Calculated properties

* BaAuZn2Ge [I4mm], In substituting for Au, 1 in 5: LDA density of states within about 0.4 eV of the Fermi level 0.371 states/eV per atom
* CrI3 [P-31m], neutral H interstitial, 24-atom cell: HSE06+D3(BJ) computed widest gap near the Fermi level 0.975 eV, computed gap between filled and empty levels 0.000 eV, net spin moment of the cell 19 μB, largest spin moment on one atom 3.401 μB [observed: undoped CrI3 (phase not stated): band gap = 1.2 eV (bulk, approximate)]
* Cd4ZnS3Se2 [Cm], (010) surface, 6.2 Å film: vdW-DF-cx ionization potential 5.79 eV
* TaNiGe(010) [Pnma], 7.5 Å slab: HSE06 density of states within about 0.2 eV of the Fermi level 0.459 states/eV per atom
* NiAuSn6(110) [C2/m], 9.9 Å slab: r2SCAN mean distance to the nearest neighbour 2.592 Å, distance between the film's outermost nuclei 9.281 Å, shortest distance between two atoms 2.489 Å
* LaFe2PN [Cmcm], (100) surface, 3.7 Å film: HSE06 density of states within about 0.2 eV of the Fermi level 0.363 states/eV per atom
* wurtzite MgSe, Hf substitutional on Mg, 1 in every 24 substituted: TASK net spin moment of the cell 1.987 μB, largest spin moment on one atom 1.340 μB
* La2Pt3NiIn2(11-20) [P3m1], 4.6 Å slab: HISS density of states within about 0.2 eV of the Fermi level 0.412 states/eV per atom